Crystal; Space group; Case; Functional; Remark; Result; lab value
rhombohedral Hf₂ZrTi₂N₅; R3m; Sn_Zr defect, on 1 of 4 sublattice sites; DFT (r2SCAN); -; density of states within about 0.4 eV of the Fermi level 0.337 states/eV per atom; -
trigonal Ti₆C₅N; P-3m1; Hf_Ti defect (site 3 of 3), 16.7% Hf doping; DFT-PBE; -; density of states within about 0.4 eV of the Fermi level 0.212 states/eV per atom; -
tetragonal SrAg₂Si₂; I4/mmm; -; RPBE+D3; -; density of states within about 0.4 eV of the Fermi level 0.306 states/eV per atom; -
tetragonal Re₃MoO₁₂; P4/mmm; Cl_O defect (site 4 of 4), on 1 of 24 sublattice sites; AM05; -; density of states within about 0.4 eV of the Fermi level 0.244 states/eV per atom; -
WN; P63mc; -; DFT (LDA); -; density of states within about 0.4 eV of the Fermi level 0.636 states/eV per atom; -
hexagonal NbWSe₂Te₂; P-6m2; Br_Se defect, on 1 of 8 sublattice sites; DFT (r2SCAN); -; density of states within about 0.4 eV of the Fermi level 0.567 states/eV per atom; -
HfTiSi4; Amm2; Zr substituting for Hf, 1 in 9; DFT (r2SCAN); -; density of states within about 0.4 eV of the Fermi level 0.245 states/eV per atom; -
La2MnSb4; P-4m2; neutral La interstitial, 28-atom cell; DFT (r2SCAN); -; "density of states within about 0.4 eV of the Fermi level 0.304 states/eV per atom; net spin moment of the cell 0.000 μB; largest spin moment on one atom 4.055 μB"; -
monoclinic NbAsP; C2/m; neutral P_As defect, simulation box of 36 atoms; DFT (r2SCAN); -; density of states within about 0.4 eV of the Fermi level 0.133 states/eV per atom; -
cubic LiRuGa₂; Fm-3m; -; DFT (LDA); -; density of states within about 0.4 eV of the Fermi level 0.434 states/eV per atom; -
TaMoGe2Si2; Amm2; -; PW91; -; density of states within about 0.4 eV of the Fermi level 0.305 states/eV per atom; -
trigonal V₂NbB₃; P-3m1; -; RPBE; -; density of states within about 0.4 eV of the Fermi level 0.281 states/eV per atom; -
Zr2NbMoN4; Pmm2; Pb substituting for Nb, 1 in 4; DFT (LDA); -; density of states within about 0.4 eV of the Fermi level 0.351 states/eV per atom; -
rhombohedral Ti₂CN; R-3m; Zr_Ti defect, 12.5% Zr doping; DFT-PBE; -; density of states within about 0.4 eV of the Fermi level 0.324 states/eV per atom; -
rhombohedral LaFeO₃ (lanthanum ferrite); R-3c; -; DFT-PBEsol; -; "density of states within about 0.4 eV of the Fermi level 0.529 states/eV per atom; spin polarisation near the Fermi level -60.91 %; largest spin moment on one atom 2.592 μB"; LaFeO3 (orthorhombic perovskite, Pnma): ordered moment = 4.4 μB (for Fe, neutron diffraction)
trigonal Ti₂SSe₃; P3m1; Ta_Ti defect (next to 6 Se), on 1 of 8 sublattice sites; GFN1-xTB (tight binding); doubtful: it relaxed to a cell whose proportions differ from the given one's by over 8%; density of states within about 0.4 eV of the Fermi level 0.849 states/eV per atom; -
trigonal TaMoSSe₃; P3m1; As_Se defect (site 2 of 3), 16.7% As-doped, under +1% (0001) epitaxial strain; PBE+D3(BJ); -; density of states within about 0.4 eV of the Fermi level 0.480 states/eV per atom; -
monoclinic AuCo₂NiSn₄; P2/m; -; DFT-PBE; -; density of states within about 0.4 eV of the Fermi level 0.547 states/eV per atom; -
orthorhombic Ag₁₁CuSn₄; Fmm2; neutral V_Ag defect (site 4 of 5), simulation box of 32 atoms; DFT (LDA); -; density of states within about 0.4 eV of the Fermi level 0.284 states/eV per atom; -
rock-salt zirconium carbide; -; Ta_Zr defect, 25% Ta doping; DFT (r2SCAN); -; density of states within about 0.4 eV of the Fermi level 0.193 states/eV per atom; -
trigonal Ga₂Al₂N₃P; P3m1; -; PBE+D3(BJ); -; density of states within about 0.4 eV of the Fermi level 0.071 states/eV per atom; -
hexagonal NaPt₃B; P6/mmm; -; DFT (LDA); -; density of states within about 0.4 eV of the Fermi level 0.289 states/eV per atom; -
HfTiS₂Se₂; -; freestanding sheet; DFT-PBEsol; doubtful; density of states within about 0.4 eV of the Fermi level 0.159 states/eV per atom; -
monoclinic SbGaSe₂Te; Cm; -; r2SCAN+rVV10; -; density of states within about 0.4 eV of the Fermi level 0.264 states/eV per atom; -
trigonal TiSnTe₄; P3m1; Al_Sn defect, on 1 of 4 sublattice sites; PBE+D3(BJ); -; density of states within about 0.4 eV of the Fermi level 0.560 states/eV per atom; -
tetragonal Fe₄CoPtNi₂; P4/mmm; Ga_Ni defect (next to 8 Fe and 4 Pt), on 1 of 8 sublattice sites; DFT (r2SCAN); -; "density of states within about 0.4 eV of the Fermi level 0.694 states/eV per atom; spin polarisation near the Fermi level -60.38 %; net spin moment of the cell 57.65 μB; largest spin moment on one atom 2.942 μB"; -
Ti3AlO6; R3; neutral Ti vacancy (site 1 of 3), 40-atom cell; DFT-PBEsol; -; density of states within about 0.4 eV of the Fermi level 0.500 states/eV per atom; -
hexagonal ZrTaN₂; P-6m2; -; revPBE; -; density of states within about 0.4 eV of the Fermi level 0.358 states/eV per atom; -
hexagonal Co₂Al₅; P6₃/mmc; neutral Coᵢ defect, simulation box of 28 atoms; DFT (r2SCAN); -; density of states within about 0.4 eV of the Fermi level 0.356 states/eV per atom; -
Pt4Se5Te3; P3m1; -; PBE+D3(BJ); -; density of states within about 0.4 eV of the Fermi level 0.330 states/eV per atom; -
cubic Laves phase HfFe₂; -; neutral V_Hf defect, simulation box of 24 atoms; DFT-PBE; -; "density of states within about 0.4 eV of the Fermi level 0.890 states/eV per atom; spin polarisation near the Fermi level -1.99 %; net spin moment of the cell 24.43 μB; largest spin moment on one atom 1.967 μB"; -
tetragonal In₃P₂As; I4/mmm; -; DFT (LDA); -; density of states within about 0.4 eV of the Fermi level 0.509 states/eV per atom; -